magnesium rhodium silicide (MgRh₂Si) (space group Cmcm), (001) facet, 14.0 Å slab | WC | work function φ: 4.09 eV
ZrCd (space group P4/nmm), (110) surface, 8.7 Å film | HSE06 hybrid DFT | work function φ: 3.62 eV
Nb2C (space group Pnma), (010) surface, 9.2 Å film | r2SCAN meta-GGA | work function φ: 3.30 eV
rhodium nickel boride (Rh₃NiB₂) (space group C2/m), (100) facet, 10.9 Å slab | N12 | work function φ: 4.49 eV